Compound, Symmetry, Case, observed, Functional, Remark, Result
alpha-dilithium oxide, -, +4.5% uniaxial strain along [111], "unstrained Li2O (Fm-3m): density 2013 kg/m³ (298 K); unstrained Li2O (fluorite, Fm-3m): a = 4.61 Å", DFT (PBEsol), -, unit-cell parameter a 4.628 Å; density 2.006 g/cm^3; mean distance to the closest neighbouring atom 1.979 Å; shortest O nearest-neighbour distance 1.979 Å; longest O bond length in the first coordination shell 2.078 Å; average transverse strain -0.900 %
Si3C, R3m, at 7.5 GPa, -, r2SCAN meta-GGA, "doubtful: the k-mesh, or the interpolation on it, may be too coarse", unit-cell parameter a 3.264 Å; unit-cell parameter c 17.72 Å; density 2.934 g/cm^3; relative change in volume ΔV/V0 -7.394 %
MgCdSSe, R3m, -, -, r2SCAN meta-GGA, -, unit-cell parameter a 4.167 Å; unit-cell parameter c 20.52 Å; density 4.000 g/cm^3; mean distance to the closest neighbouring atom 2.531 Å
MgCN2, P63/mmc, -, -, r2SCAN meta-GGA, -, unit-cell parameter a 3.254 Å; unit-cell parameter c 9.422 Å; density 2.473 g/cm^3; mean distance to the closest neighbouring atom 1.467 Å; shortest C nearest-neighbour distance 1.226 Å; longest C bond length in the first coordination shell 1.226 Å
InAlS2, I4/mcm, -, -, DFT (PBEsol), -, unit-cell parameter a 7.789 Å; unit-cell parameter c 5.828 Å; density 3.868 g/cm^3; mean distance to the closest neighbouring atom 2.425 Å
BiSeCl, R3m, -, -, rev-vdW-DF2, -, unit-cell parameter a 4.106 Å; unit-cell parameter c 18.60 Å; density 5.933 g/cm^3; mean distance to the closest neighbouring atom 2.883 Å
Mg2Cd3Se5, I-4m2, +0.5% biaxial strain in the (001) plane, -, r2SCAN meta-GGA, -, unit-cell parameter a 4.314 Å; unit-cell parameter c 29.94 Å; density 4.653 g/cm^3; mean distance to the closest neighbouring atom 2.610 Å; shortest Cd nearest-neighbour distance 2.653 Å; longest Cd bond length in the first coordination shell 2.658 Å
LaRu2SiAs, I4mm, -0.5% biaxial strain in the (001) plane, -, r2SCAN meta-GGA, -, unit-cell parameter a 4.200 Å; unit-cell parameter c 10.26 Å; density 8.147 g/cm^3; mean distance to the closest neighbouring atom 2.556 Å; shortest Si nearest-neighbour distance 2.361 Å; longest Si bond length in the first coordination shell 2.361 Å
scheelite scandium orthovanadate, -, +1.5% biaxial strain in the (001) plane, unstrained ScVO4 (I41/amd): density 3600 kg/m³, r2SCAN meta-GGA, -, unit-cell parameter a 4.924 Å; unit-cell parameter c 10.47 Å; density 4.181 g/cm^3; mean distance to the closest neighbouring atom 1.816 Å; shortest V nearest-neighbour distance 1.732 Å; longest V bond length in the first coordination shell 1.732 Å
VFeRhPt, Pmmm, +0.5% uniaxial strain along [001], -, r2SCAN meta-GGA, doubtful, unit-cell parameter a 3.689 Å; cell parameter along the b axis 3.806 Å; unit-cell parameter c 3.902 Å; density 12.27 g/cm^3; mean distance to the closest neighbouring atom 2.650 Å; shortest Rh nearest-neighbour distance 2.650 Å
lanthanum orthoantimonate (LaSbO4), I4_1/a, -, -, HSE06 hybrid DFT, -, unit-cell parameter a 5.413 Å; unit-cell parameter c 11.71 Å; density 6.282 g/cm^3; mean distance to the closest neighbouring atom 1.984 Å
ZrMoTe4, Pmmn, -, -, r2SCAN+rVV10, -, unit-cell parameter a 3.713 Å; cell parameter along the b axis 13.93 Å; unit-cell parameter c 6.467 Å; density 6.926 g/cm^3; mean distance to the closest neighbouring atom 2.776 Å
Sc4Au3In, R-3m, +1% biaxial strain in the (10-10) plane, -, r2SCAN meta-GGA, -, unit-cell parameter a 4.818 Å; unit-cell parameter c 23.99 Å; density 9.059 g/cm^3; mean distance to the closest neighbouring atom 2.886 Å; shortest Sc nearest-neighbour distance 2.849 Å; longest Sc bond length in the first coordination shell 3.641 Å
YZrZn2, Fm-3m, -, -, r2SCAN meta-GGA, -, unit-cell parameter a 6.880 Å; density 6.342 g/cm^3; mean distance to the closest neighbouring atom 2.979 Å
Li2Ba2ZrS5, C2/m, +1% biaxial strain in the (001) plane, -, r2SCAN meta-GGA, -, unit-cell parameter a 13.79 Å; cell parameter along the b axis 4.068 Å; unit-cell parameter c 9.646 Å; density 3.778 g/cm^3; mean distance to the closest neighbouring atom 2.554 Å; shortest Zr nearest-neighbour distance 2.534 Å
Ca3Mg2Al, P4/mmm, -, -, r2SCAN meta-GGA, -, unit-cell parameter a 3.774 Å; unit-cell parameter c 12.31 Å; density 1.855 g/cm^3; mean distance to the closest neighbouring atom 3.335 Å
NbCoGa2, P4/mmm, -, -, r2SCAN meta-GGA, -, unit-cell parameter a 2.893 Å; unit-cell parameter c 6.670 Å; density 8.662 g/cm^3; mean distance to the closest neighbouring atom 2.559 Å; shortest Nb nearest-neighbour distance 2.829 Å; longest Nb bond length in the first coordination shell 2.893 Å
Cd2OTe, I-42d, +1.5% biaxial strain in the (001) plane, -, r2SCAN meta-GGA, -, unit-cell parameter a 5.883 Å; unit-cell parameter c 11.05 Å; density 6.396 g/cm^3; mean distance to the closest neighbouring atom 2.378 Å; shortest O nearest-neighbour distance 2.220 Å; longest O bond length in the first coordination shell 2.220 Å
Ti3In, Fmmm, -, -, r2SCAN meta-GGA, -, unit-cell parameter a 5.726 Å; cell parameter along the b axis 5.729 Å; unit-cell parameter c 8.780 Å; density 5.960 g/cm^3; mean distance to the closest neighbouring atom 2.863 Å; average nearest-neighbor distance around Ti (CN = 12) 2.945 Å
Pb2Ge2STe3, R3m, +1.2% biaxial strain in the (0001) plane, -, HSE06 hybrid DFT, -, unit-cell parameter a 4.332 Å; unit-cell parameter c 43.69 Å; density 6.836 g/cm^3; mean distance to the closest neighbouring atom 2.919 Å; shortest S nearest-neighbour distance 2.837 Å; longest S bond length in the first coordination shell 3.066 Å
Ge3SSeTe, Cm, -, -, DFT (PBEsol), -, unit-cell parameter a 7.091 Å; cell parameter along the b axis 3.961 Å; unit-cell parameter c 9.629 Å; density 5.607 g/cm^3; mean distance to the closest neighbouring atom 2.613 Å; average nearest-neighbor distance around Ge (CN = 3) 2.669 Å
thallium arsenic selenide (Tl3AsSe3), R3m, -, "a = 9.8, c = 7.08 Å, density 7.83 g/cm³", HSE06 hybrid DFT, -, unit-cell parameter a 10.16 Å; unit-cell parameter c 7.259 Å; density 7.107 g/cm^3; mean distance to the closest neighbouring atom 2.724 Å; shortest Tl nearest-neighbour distance 3.164 Å; longest Tl bond length in the first coordination shell 4.089 Å
CaPtN, P4_2/mmc, +3% biaxial strain in the (110) plane, -, r2SCAN meta-GGA, -, unit-cell parameter a 3.784 Å; unit-cell parameter c 7.264 Å; density 7.969 g/cm^3; mean distance to the closest neighbouring atom 2.136 Å; shortest N nearest-neighbour distance 1.892 Å; longest N bond length in the first coordination shell 1.892 Å
Pb4Se2STe, Cm, +2% uniaxial strain along [001], -, HSE06 hybrid DFT, -, unit-cell parameter a 14.50 Å; cell parameter along the b axis 4.377 Å; unit-cell parameter c 7.752 Å; density 7.869 g/cm^3; mean distance to the closest neighbouring atom 2.976 Å; shortest S nearest-neighbour distance 2.854 Å